Calculated properties

FeB-type titanium monosilicide(001) slab (Pnma), 10.0 Å thick layer
functional: WC
density of states within about 0.2 eV of the Fermi level: 0.869 states/eV per atom

Sc$_{2}$AlN$_{3}$, (10$\bar{1}$0) slab, slab thickness ca. 8 Å, Miller indices {211} referred to the underlying cubic lattice
functional: DFT-PBE
electron affinity: 3.14 eV